Formula, Case, Method, Remark, log₁₀ of the uptake-rate ratio of TiN(100) to SiO2 at 250 °C, log₁₀ of the uptake-rate ratio of TiN(100) to SiO2 at 400 °C, log₁₀ of the uptake-rate ratio of TiN(100) to SiO2 at 550 °C
bare TiN(100) versus amorphous SiO2 with 4.1 OH per nm², "initial uptake of MoCl5 after the inhibitor 1,3-dimethylimidazol-2-ylidene (100 Pa; a layer with a one-molecule gap in each cell wherever it stays), precursor at 10 Pa", transition-state theory on r²SCAN+rVV10 (no better than guessing on published processes), "this method missed its lab check on sticking probabilities; first steps on ideal surfaces, not a film's selectivity; one patch of a glass that a learned potential made; the slab has a lower form; this approach missed its lab check on selectivity; uptake on SiO2 may be too low; uptake on TiN(100) may be too high", 1.0, 1.8, 2.2